First-principles data

The (11-20) surface of GeC (space group R-3m) (9.8 Å film) was studied in DFT (r2SCAN), where its work function φ equals 4.6 eV.
Within DFT (r2SCAN), Ge substituting for Sb (next to 4 Al) in GaAl2Sb3 (space group I-4m2) (1 in 15) is found to have a cell length a of 4.351 angstrom, a cell parameter along the c axis of 18.32 angstrom, an average distance from the impurity site to the 4 nearest atoms of 2.475 angstrom and a relative change in mean atomic volume of -1.519 %.
Within DFT-PBEsol, a zinc-on-magnesium substitution (ZnMg) (site 1 of 2) in Mg₂N₄SiSn (space group I4̄) (1 in every 8 substituted) is found to have a ΔE_sub of 1.4 eV.
Mn substituting for Zn (site 1 of 3) in MgZnO2 (space group P3m1) (1 in 9) was studied in DFT-PBE, where its net spin magnetic moment per cell equals 5 μ_B and its largest on-site spin moment equals 4.346 μ_B.